Task: estimate the SevenNet-0 (machine-learned potential) result for CuHg2GaTe2S2 (C2).
Answer: transverse elastic wave velocity in the polycrystal 1.381 km/s and ΘD (elastic) 153.8 K

Q: What does PET-OMat-S (machine-learned potential) give for Au3TaSe2S2 (Cmm2)?
A: The transverse elastic wave velocity in the polycrystal is 1.497 km/s and the ΘD (elastic) is 162.5 K.

Task: estimate the PET-OMat-S (machine-learned potential) result for Mo7WCr (Fmm2).
Answer: transverse elastic wave velocity in the polycrystal 3.209 km/s and ΘD (elastic) 429.2 K

Q: What does GGA-PBEsol give for ordered Rb0.2Na0.8I (C2/m, no. 12)?
A: The transverse elastic wave velocity in the polycrystal is 1.423 km/s and the ΘD (elastic) is 143.3 K.

Task: estimate the r²SCAN result for Pd3TeSe3 (Cm, no. 8).
Answer: transverse elastic wave velocity in the polycrystal 1.713 km/s and ΘD (elastic) 208.8 K

Q: What does PET-MAD-S 1.6 (machine-learned potential) give for LiAg3Hg2Si2Se8 (P1, no. 1)?
A: The transverse elastic wave velocity in the polycrystal is 1.466 km/s and the ΘD (elastic) is 167.3 K.

Task: estimate the GGA-PBEsol result for Cu2CdSiS2Se2 (Fmm2).
Answer: transverse elastic wave velocity in the polycrystal 2.347 km/s and ΘD (elastic) 287.9 K

Task: estimate the MACE-MPA-0+D3(BJ) (machine-learned potential) result for Ca4AlGa3O10 (C2, no. 5).
Answer: transverse elastic wave velocity in the polycrystal 3.979 km/s and ΘD (elastic) 577.6 K

Task: estimate the SevenNet-0 (machine-learned potential) result for La2Cu8AlIn (Immm, no. 71).
Answer: transverse elastic wave velocity in the polycrystal 1.920 km/s and ΘD (elastic) 249.7 K

Task: estimate the MACE-MPA-0 (machine-learned potential) result for Y2Lu2S3O4 (Amm2, no. 38).
Answer: transverse elastic wave velocity in the polycrystal 2.427 km/s and ΘD (elastic) 316.5 K

Task: estimate the MACE-MPA-0 (machine-learned potential) result for CaSnGe3O9 (C2, no. 5).
Answer: transverse elastic wave velocity in the polycrystal 3.182 km/s and ΘD (elastic) 444.8 K

Task: estimate the PET-OMat-S (machine-learned potential) result for MgZnC2N4 (I212121).
Answer: transverse elastic wave velocity in the polycrystal 2.725 km/s and ΘD (elastic) 379.6 K

Q: What does PET-OMat-S (machine-learned potential) give for Cu12Al3Sn (P-6m2, no. 187)?
A: The transverse elastic wave velocity in the polycrystal is 2.439 km/s and the ΘD (elastic) is 347.2 K.

Q: What does MACE-MPA-0 (machine-learned potential) give for MnAgIn2Se3S (Cm, no. 8)?
A: The transverse elastic wave velocity in the polycrystal is 1.245 km/s and the ΘD (elastic) is 138.5 K.

Task: estimate the GGA-PBEsol result for yttrium niobate (P2/c, no. 13).
Answer: transverse elastic wave velocity in the polycrystal 3.505 km/s and ΘD (elastic) 509.6 K

Q: What does PET-OMat-S (machine-learned potential) give for Ca2MnFe3C4 (C2)?
A: The transverse elastic wave velocity in the polycrystal is 4.061 km/s and the ΘD (elastic) is 601.5 K.